Simulation summary

La<sub>2</sub>Cu<sub>2</sub>O<sub>5</sub>(010) (Pbam), 20.8 Å film / HSE06 (remark: doubtful: it includes the strain energy of another functional's geometry) / E<sub>surf</sub> 0.52 J m⁻²
Cd<sub>4</sub>HgS<sub>5</sub> (Imm2) / PBEsol / average volume per atom 24.9 A^3/atom